Computed values

perovskite SrTiO3 with 4 Bi for Sr and 4 Sc for Ti in 8 formula units, one quasi-random cell, stress-free, space group Cc
functional: r2SCAN+rVV10
remark: not checked against measurements
effective coordination number (ECoN) of Bi: 5.2
greatest distance of any Bi atom from its ideal site: 0.68 angstrom
average Ti bond length: 1.934 angstrom
shortest Ti–ligand distance: 1.819 angstrom
effective coordination number (ECoN) of Ti: 5.2
greatest distance of any Ti atom from its ideal site: 0.26 angstrom

amorphous mixed oxide of indium, gallium and zinc in the atomic proportions 2:1:2, Zn atom (neighbours O at 1.92, 1.97 and 2.14 Å; H at 1.61 Å; nearest metal Ga at 2.97 Å; 1.61 Å from the defect) at an O vacancy holding one H (charge -1; as H on metal; the missing O was bonded to 1 In, 1 Ga and 1 Zn; nearest metals Ga at 1.5 Å, Zn at 1.9 Å, In at 2.0 Å, Zn at 3.4 Å and Zn at 3.7 Å)
functional: HSE06 ΔSCF on r2SCAN geometries
remark: not checked against measurements; a learned potential made the glass; it may ionize in a larger cell; metals trap two of the electrons, and in HSE06 such forms are almost never as stable as charge +1; without the cell's charged background, about 0.2 eV higher per unit of positive charge
ΔBE(Zn 2p) relative to the Zn mean in the defect-free film: 0.28 eV

In_4 adsorbed on C54-phase TiSi₂(001), clean surface
functional: r2SCAN+rVV10
remark: the thin slab distorts; the surface is metastable, as it has a lower form; this method missed its lab check; reactions weren't searched for, so a lower one may exist
energy of a surface-bond-breaking form relative to the ground-state intact form: 0.06 eV

amorphous mixed oxide of indium, gallium and zinc in the atomic proportions 10:1:1, In atom (bonded to 5 O; 3.66 Å from the defect) at interstitial H (charge +1; as a hydroxyl; nearest metals In at 2.6 Å, Ga at 2.7 Å, In at 2.7 Å, In at 3.3 Å and In at 3.4 Å)
functional: HSE06 on r2SCAN geometries
remark: such values missed their lab check, which had only other elements; a learned potential made the glass; includes a lasting rearrangement of the glass
¹¹⁵In quadrupolar coupling constant C_Q: -145 MHz

the reaction W(C2H4)Br* → WBr* + C2H4* on W(110)
functional: harmonic transition-state theory on optB88-vdW//rev-vdW-DF2
remark: the same calculation in rev-vdW-DF2 missed its lab check on barriers
log₁₀ of the forward rate constant k_f (s⁻¹) at 200 °C: -3.3
log₁₀ of the forward rate constant k_f (s⁻¹) at 300 °C: -0.5
log₁₀ of the forward rate constant k_f (s⁻¹) at 400 °C: 1.4
log10 of the backward rate constant in site⁻¹ s⁻¹ at 300 °C and unit coverages: 2.3

rearranged form of fluorinated β-Ga2O3(010), with terminal F and bridging F, recoil ejection of O from the surface, kick along the outward normal to the O atom, which has 3 O-Ga bonds to the surface and lies 1.75 Å below the highest atom, 1.37 nm² cell at 0 K, one trajectory after a recoil of 9.664 eV
functional: r2SCAN molecular dynamics
out-of-plane kinetic energy of the oxygen atom at 74.83 fs: 0.43 eV
out-of-plane kinetic energy of the oxygen atom at 95.83 fs: 0.38 eV

Si(100)-(2×1):H,OH with one of each on every dimer and all OH along the same edge of the row, C atom (in a molecule with no bond to the surface; bonded to H and 2 N; C-N 1.32 to 1.35 Å) of intact adsorbed 1,2,4-triazole, θ = 0.85 nm⁻²
functional: r2SCAN ΔSCF on r2SCAN+rVV10 geometries
remark: not checked against measurements; the surface is metastable, as it has a lower form
core-level C 1s binding-energy shift (relative to C bonded to H and 2 N in gaseous triazole, 1.32 and 1.36 Å from its heavy neighbours): -1.10 eV
initial-state part of the C 1s shift (relative to C bonded to H and 2 N in gaseous triazole, 1.32 and 1.36 Å from its heavy neighbours): 0.24 eV
final-state (screening) part of the C 1s shift (relative to C bonded to H and 2 N in gaseous triazole, 1.32 and 1.36 Å from its heavy neighbours): -1.34 eV

a free-standing (011) film of 16 cation layers cut from polar orthorhombic (Pca21) Hf0.5Zr0.5O2, polar axis c, Hf and Zr in alternate planes, bare
functional: r2SCAN+rVV10
remark: not checked against measurements; unsure, as the film's gap is nearly or fully closed in r2SCAN+rVV10; includes the effect of the field from its faces' net charge; it may have no barrier to the lower form; only metastable
surface excess energy per unit area relative to the parent crystal, averaged over both sides: 2.297 J m⁻²
E − E(bulk monoclinic P21/c): 374.6 meV per cation
E_rel with respect to the lowest minimum located for this film: 53 meV per cation

inward diffusion of F at the Si-terminated ZrSi2(021) surface, axes c < a < b, 1.6 F atoms/nm², from its most stable site up to 2.58 Å deep to that 2.58 to 5.16 Å deep
functional: r2SCAN+rVV10 + harmonic transition-state theory on rescaled rev-vdW-DF2 geometries and vibrations
remark: not checked against measurements; the saddle leads to a state with a displaced host atom
log₁₀[k(200 °C)/s⁻¹]: 4.0
log₁₀[k(300 °C)/s⁻¹]: 5.5
log₁₀[k(400 °C)/s⁻¹]: 6.6

C [Fd-3m], Hg on C's site, charge +1, spin 3/2, about Td symmetry, nucleus: C with 4 C at 1.52 to 1.54 Å, 3.66 Å from the atom with the most spin, mean of 12 alike
functional: PBEsol on HSE06 geometries
¹³C Fermi contact term a: 2.07 MHz
dipolar ¹³C hyperfine coupling constant T (A∥ = a_iso + 2T): 0.60 MHz
spin density integrated over the atom's Voronoi cell: 0.011 electrons

Br-substituted a-Al₂O₃ (initially bare, 2.7 O nm⁻² replaced, 2 Br for each), cell area 1.11 nm²
functional: r2SCAN+rVV10
remark: a rebuilt layer, which a real surface needn't reach; one patch of a glass that a learned potential made
E_v of the slab's upper half relative to E_vac: -7.26 eV
E_CBM − E_vac for the slab's top half: -3.51 eV

cubic Cu [Fm3̄m, #225], brittle cleavage along a (100) sheet of Ir solutes occupying Cu lattice sites, Ir areal density 3.92 nm⁻², i.e. 1 per 4 in-plane primitive cells, uncharged cell, interlayer spacing 1.79 Å at the cut
functional: r2SCAN
cleavage stress σ at an opening of 2.2 Å (unrelaxed): 5.05 GPa

a 2-atom Fe cluster on 4H-SiC(0001), with one H on each top Si atom, lowest form found, including any reaction with the surface
functional: rev-vdW-DF2
remark: the same calculation in r2SCAN+rVV10 missed its lab check; it reacts with the surface, and a lower structure may well be missing
per-atom dissociation energy of the supported cluster into isolated adatoms: 0.53 eV
excess energy per atom relative to the bulk metal: 2.44 eV
binding energy per atom relative to free atoms (positive = bound): 2.59 eV

wurtzite AlN [P63mc], Ge on Al's site next to Si on Al's site, charge -1, spin 1/2, about Cs symmetry, nucleus: Si with 4 N at 1.68 to 1.81 Å, part of the defect, 3.47 Å from the atom with the most spin
functional: PBEsol on HSE06 geometries
remark: this charge is never the stable one; the isotropic part lacks core polarization
isotropic part of the ²⁹Si hyperfine tensor: -0.49 MHz
axial component b of the ²⁹Si hyperfine tensor (A∥ = a + 2b): -1.38 MHz

third intermediate of the wet etch of WO₃ by aqueous H₃PO₄, for cleavage of the W-O bond of the cluster WO₂(OH)-OWO₂OH, 4 further explicit waters, etchant at 1 mol/L, a path on which the metal first binds the new group; at this point: with the bond whole and a new group other than water on the metal
functional: ωB97M-V/SMD//B3LYP-D4
bond order (Wiberg) of the W–O linkage to the departing fragment: 0.27
IAO partial charge of the central W: 2.07 e
IAO partial charge of the leaving oxygen atom: -0.83 e

wurtzite GaN [P6₃mc, #186], Sn_Ga-In_Ga associate, net charge +1 e
functional: r2SCAN
Bader charge on a single Ga atom at 4.0 Å from the defect centre: 1.62 e
Bader charge on a single Ga atom at 4.2 Å from the defect centre: 1.62 e
Bader charge on a single Ga atom at 4.3 Å from the defect centre: 1.62 e
Bader charge on a single N atom at 4.6 Å from the defect centre: -1.62 e
average Bader charge of 2 Ga atoms 4.6 Å from the defect center: 1.62 e
average Bader charge of 2 Ga atoms 4.7 Å from the defect center: 1.62 e